Calculated properties

Q: What does GGA-PBEsol give for an anatase TiO2 supercell of 16 formula units containing 1 substitutional Be (Ti site) and 1 interstitial Be (space group P1, fully optimized lattice, most stable atomic arrangement found, axes referred to ideal anatase with a ≤ b) (remark: not checked against measurements; the cell is polar, so this may be a frozen ferroelectric's response; includes local shifts around the defects)?
A: The ionic polarisation using formal charges is 12.3 μC/cm².

Q: What does r2SCAN+rVV10 give for Ruddlesden-Popper Sr2TiO4 with 2 K_Sr + 2 Ta_Ti in a supercell of 4 formula units (lowest arrangement found, stress-free, space group P4mm, the ideal Ruddlesden-Popper cell's axes a ≤ b) (remark: not checked against measurements; functionals disagree on whether it's polar; the cell is polar, so this may be a frozen ferroelectric's response; includes local shifts around the defects)?
A: The ionic polarisation using formal charges is 3.0 μC/cm².

Task: estimate the GGA-PBEsol result for perovskite-phase SrTiO3 with 2 neodymium substituted for strontium and 1 strontium vacancy for every 4 formula units (most stable configuration found, fully relaxed, monoclinic Cm, pseudocubic a ≤ b ≤ c) (remark: not checked against measurements; the cell is polar, so this may be a frozen ferroelectric's response; omits the quantum motion that keeps real SrTiO3 non-polar; includes local shifts around the defects).
Answer: ionic polarisation using formal charges 9.4 μC/cm²

Q: What does GGA-PBEsol give for the Ruddlesden-Popper phase Sr3Ti2O7 with 1 Ca substituted for Sr in a cell of 2 formula units (stress-free, space group P1, the ideal Ruddlesden-Popper cell's axes a ≤ b) (remark: not checked against measurements; the cell is polar, so this may be a frozen ferroelectric's response; includes local shifts around the defects)?
A: The ionic polarisation using formal charges is 5.5 μC/cm².

Q: What does GGA-PBEsol give for perovskite CaTiO3 with 1 La for Ca and 1 N for O in 8 formula units (lowest arrangement found, stress-free, space group P1, pseudocubic axes a ≤ b ≤ c) (remark: not checked against measurements; functionals disagree on how polar it is; the cell is polar, so this may be a frozen ferroelectric's response; includes local shifts around the defects)?
A: The ionic polarisation using formal charges is 5.8 μC/cm².

Task: estimate the LDA result for the Ruddlesden–Popper (RP) compound Ca3Ti2O7 ((001) film at 0% biaxial strain, space group Cmc21, the ideal Ruddlesden-Popper cell's axes a ≤ b) (remark: not checked against measurements; the cell is polar, so this may be a frozen ferroelectric's response).
Answer: ionic polarisation using formal charges 11.9 μC/cm²

Task: estimate the r2SCAN+rVV10 result for perovskite BaTiO3 with 2 Ca for Ba in 8 formula units (one quasi-random cell, stress-free, space group P4mm, pseudocubic axes a ≤ b ≤ c) (remark: not checked against measurements; the perovskite cell's tilts and polarity may come from its cation order; the cell is polar, so this may be a frozen ferroelectric's response; includes local shifts around the defects).
Answer: ionic polarisation using formal charges 28.2 μC/cm²

Q: What does r2SCAN+rVV10 give for perovskite CaTiO3 with 1 Ti replaced by Ga and 1 O by F in a supercell of 8 formula units (minimum-energy configuration among those sampled, fully optimized, P1 symmetry, a ≤ b ≤ c in pseudocubic notation) (remark: not checked against measurements; functionals disagree on how polar it is; the cell is polar, so this may be a frozen ferroelectric's response; includes local shifts around the defects)?
A: The ionic polarisation using formal charges is 5.7 μC/cm².

Q: What does GGA-PBEsol give for rutile TiO2 with 1 Ti replaced by Zn and 1 oxygen vacancy in a supercell of 16 formula units (energetically most favorable arrangement found, stress-free monoclinic cell (Cm), referred to ideal rutile axes with a ≤ b) (remark: not checked against measurements; the cell is polar, so this may be a frozen ferroelectric's response; undoped rutile TiO2 comes out much too soft; includes local shifts around the defects)?
A: The ionic polarisation using formal charges is 13.2 μC/cm².

Task: estimate the LDA result for rutile TiO2 with 2 Bi for Ti and 1 O vacancy in 16 formula units (lowest arrangement found, stress-free, space group Cm, the ideal rutile cell's axes a ≤ b) (remark: not checked against measurements; the rutile cell can't hold a distortion that may lower it; the cell is polar, so this may be a frozen ferroelectric's response; undoped rutile TiO2 comes out much too soft; includes local shifts around the defects).
Answer: ionic polarisation using formal charges 5.8 μC/cm²

Task: estimate the r2SCAN+rVV10 result for perovskite PbTiO3 ((001) film at +2% biaxial strain, space group Amm2, pseudocubic axes a ≤ b) (remark: not checked against measurements; the cell is polar, so this may be a frozen ferroelectric's response).
Answer: ionic polarisation using formal charges 53.7 μC/cm²

Task: estimate the GGA-PBEsol result for Ba-substituted perovskite SrTiO3 (1 Ba on Sr sites per 8 formula units) (stress-free, space group R3, pseudocubic axes a ≤ b ≤ c) (remark: not checked against measurements; functionals disagree on how polar it is; the cell is polar, so this may be a frozen ferroelectric's response; its symmetry isn't settled; omits the quantum motion that keeps real SrTiO3 non-polar; includes local shifts around the defects).
Answer: ionic polarisation using formal charges 14.9 μC/cm²

Q: What does LDA give for perovskite SrTiO3 with 1 Ga for Ti and 1 Ta for Ti in 8 formula units (lowest arrangement found, stress-free, space group R-3, pseudocubic axes a ≤ b ≤ c) (remark: not checked against measurements; functionals disagree on whether it's polar; omits the quantum motion that keeps real SrTiO3 non-polar; includes local shifts around the defects)?
A: The ionic polarisation using formal charges is 0.0 μC/cm².

Task: estimate the LDA result for CaTiO3 (perovskite) ((111) film at +2% biaxial strain, space group Pc, pseudocubic axes a ≤ b ≤ c) (remark: not checked against measurements; the cell is polar, so this may be a frozen ferroelectric's response).
Answer: ionic polarisation using formal charges 7.5 μC/cm²

Task: estimate the r2SCAN+rVV10 result for perovskite-phase CaTiO3 with 2 yttrium substituted for calcium and 1 calcium vacancy for every 8 formula units (lowest-energy configuration found, zero stress, space group Pm, pseudocubic axes with a ≤ b ≤ c) (remark: not checked against measurements; the perovskite cell's tilts and polarity may come from its cation order; the cell is polar, so this may be a frozen ferroelectric's response; includes local shifts around the defects).
Answer: ionic polarisation using formal charges 19.3 μC/cm²

Task: estimate the GGA-PBEsol result for rutile TiO2 with 2 Ti replaced by Al and 1 oxygen vacancy in a supercell of 8 formula units ((110) film, biaxial strain ε = -1%, minimum-energy configuration among those sampled, Cm space group, ideal rutile coordinates with a ≤ b) (remark: not checked against measurements; the cell is polar, so this may be a frozen ferroelectric's response; undoped rutile TiO2 comes out much too soft; includes local shifts around the defects).
Answer: ionic polarisation using formal charges 15.6 μC/cm²

Task: estimate the r2SCAN+rVV10 result for Sn-substituted perovskite SrTiO3 (3 Sn on Ti sites per 8 formula units) (one SQS supercell relaxed to zero stress, P1 symmetry, pseudocubic a ≤ b ≤ c) (remark: not checked against measurements; functionals disagree on how polar it is; the cell is polar, so this may be a frozen ferroelectric's response; omits the quantum motion that keeps real SrTiO3 non-polar; includes local shifts around the defects).
Answer: ionic polarisation using formal charges 6.8 μC/cm²

Task: estimate the r2SCAN+rVV10 result for TiO2 in the rutile structure with Sc on 2 of the Ti sites and F on 2 of the O sites in 8 formula units (energetically most favorable arrangement found, stress-free (P1), referred to the ideal rutile cell with a ≤ b) (remark: not checked against measurements; the cell is polar, so this may be a frozen ferroelectric's response; undoped rutile TiO2 comes out much too soft; includes local shifts around the defects).
Answer: ionic polarisation using formal charges 15.6 μC/cm²

Q: What does GGA-PBEsol give for La-doped anatase TiO2 with 2 La substituting for Ti and 1 oxygen vacancy per 24 formula units (lowest-energy configuration found, zero stress, space group Pmm2, ideal anatase axes a ≤ b) (remark: not checked against measurements; the anatase cell is partly reconstructed; an anion lies between two sites, so this means little; the cell is polar, so this may be a frozen ferroelectric's response; includes local shifts around the defects)?
A: The ionic polarisation using formal charges is 25.2 μC/cm².

Q: What does GGA-PBEsol give for TiO2 in the rutile structure with Ge occupying 1 of the Ti sites in 8 formula units (coherent (110) epitaxy on MoO2, film symmetry Cm, indexed on the ideal rutile cell with a ≤ b) (remark: not checked against measurements; for one orientation of the dopants; the cell is polar, so this may be a frozen ferroelectric's response; undoped rutile TiO2 comes out much too soft; includes local shifts around the defects)?
A: The ionic polarisation using formal charges is 1.3 μC/cm².

Q: What does LDA give for a perovskite SrTiO3/BaTiO3 (110) superlattice (3 and 1 cation planes in turn, stress-free, space group Pm, pseudocubic axes a ≤ b) (remark: not checked against measurements; functionals disagree on how polar it is; the cell is polar, so this may be a frozen ferroelectric's response; omits the quantum motion that keeps real SrTiO3 non-polar)?
A: The ionic polarisation using formal charges is 7.3 μC/cm².

Task: estimate the r2SCAN+rVV10 result for a perovskite (SrTiO3)_4 cell with N occupying 1 and F occupying 1 of the O positions (lowest-energy configuration found, zero stress, space group Pm, pseudocubic axes with a ≤ b ≤ c) (remark: not checked against measurements; functionals give different space groups; the cell is polar, so this may be a frozen ferroelectric's response; omits the quantum motion that keeps real SrTiO3 non-polar; includes local shifts around the defects).
Answer: ionic polarisation using formal charges 7.8 μC/cm²

Task: estimate the LDA result for perovskite-phase SrTiO3 with 2 lanthanum substituted for strontium and 1 strontium vacancy for every 4 formula units (lowest arrangement found, stress-free, space group Amm2, pseudocubic axes a ≤ b ≤ c) (remark: not checked against measurements; the cell is polar, so this may be a frozen ferroelectric's response; omits the quantum motion that keeps real SrTiO3 non-polar; includes local shifts around the defects).
Answer: ionic polarisation using formal charges 7.0 μC/cm²

Task: estimate the GGA-PBEsol result for Zr-substituted anatase TiO2 (4 Zr on Ti sites per 8 formula units) (P21, one SQS, σij = 0, ideal anatase frame with a ≤ b) (remark: not checked against measurements; functionals disagree on how polar it is; the cell is polar, so this may be a frozen ferroelectric's response; includes local shifts around the defects).
Answer: ionic polarisation using formal charges 3.6 μC/cm²

Task: estimate the LDA result for a rutile TiO2 supercell (8 formula units) containing 1 interstitial H plus 1 Al substituting for Ti (lowest-energy configuration found, (101) film coherently strained to SnO2, space group P1, ideal rutile axes) (remark: not checked against measurements; for one orientation of the dopants; the cell is polar, so this may be a frozen ferroelectric's response; undoped rutile TiO2 comes out much too soft; includes local shifts around the defects).
Answer: ionic polarisation using formal charges 21.5 μC/cm²

Task: estimate the r2SCAN+rVV10 result for Hf-substituted perovskite SrTiO3 (1 Hf on Ti sites per 4 formula units) ((110) epitaxial film at a biaxial misfit strain of -2%, P1 phase, pseudocubic axes chosen so that a ≤ b) (remark: not checked against measurements; for one orientation of the dopants; the cell is polar, so this may be a frozen ferroelectric's response; omits the quantum motion that keeps real SrTiO3 non-polar; includes local shifts around the defects).
Answer: ionic polarisation using formal charges 8.2 μC/cm²

Q: What does GGA-PBEsol give for BaTiO3 (perovskite) ((001) film pseudomorphic on SrVO3, P4mm phase, pseudocubic notation with a ≤ b) (remark: not checked against measurements; the cell is polar, so this may be a frozen ferroelectric's response)?
A: The ionic polarisation using formal charges is 45.3 μC/cm².

Task: estimate the LDA result for TiO2 in the rutile structure with Ge occupying 1 of the Ti sites in 8 formula units (coherent (110) epitaxy on IrO2, film symmetry Cm, indexed on the ideal rutile cell with a ≤ b) (remark: not checked against measurements; for one orientation of the dopants; the cell is polar, so this may be a frozen ferroelectric's response; undoped rutile TiO2 comes out much too soft; includes local shifts around the defects).
Answer: ionic polarisation using formal charges 28.2 μC/cm²

Q: What does r2SCAN+rVV10 give for perovskite SrTiO3 with 1 Ti replaced by In and 1 O by F in a supercell of 4 formula units (minimum-energy configuration among those sampled, fully optimized, P1 symmetry, a ≤ b ≤ c in pseudocubic notation) (remark: not checked against measurements; the cell is polar, so this may be a frozen ferroelectric's response; omits the quantum motion that keeps real SrTiO3 non-polar; includes local shifts around the defects)?
A: The ionic polarisation using formal charges is 7.5 μC/cm².

Q: What does GGA-PBEsol give for perovskite SrTiO3 with 1 Zr for Ti in 4 formula units (stress-free, space group P1, pseudocubic axes a ≤ b ≤ c) (remark: not checked against measurements; the cell is polar, so this may be a frozen ferroelectric's response; omits the quantum motion that keeps real SrTiO3 non-polar; includes local shifts around the defects)?
A: The ionic polarisation using formal charges is 14.5 μC/cm².

Q: What does LDA give for perovskite CaTiO3 with 3 Ca replaced by La and 3 Ti by Al in a supercell of 8 formula units (one SQS supercell relaxed to zero stress, P1 symmetry, pseudocubic a ≤ b ≤ c) (remark: not checked against measurements; the perovskite cell's tilts and polarity may come from its cation order; the cell is polar, so this may be a frozen ferroelectric's response; includes local shifts around the defects)?
A: The ionic polarisation using formal charges is 4.0 μC/cm².

Q: What does LDA give for rutile TiO2 with 1 Zr for Ti in 16 formula units (stress-free, space group Fmmm, the ideal rutile cell's axes a ≤ b) (remark: not checked against measurements; functionals disagree on whether it's polar; undoped rutile TiO2 comes out much too soft; includes local shifts around the defects)?
A: The ionic polarisation using formal charges is 0.0 μC/cm².